Calculated properties

r2SCAN predicts that SnNb$_3$O$_6$ in No. 193 (remark: In frozen waves, with the same functional and other k-points, the mode nearest to the one at 148 cm⁻¹ lies at 158, so that frequency is doubtful) has a percent change of axes for 1 percent of volume (a) of 0.23 and a percent change of axes for 1 percent of volume (c) of 0.55.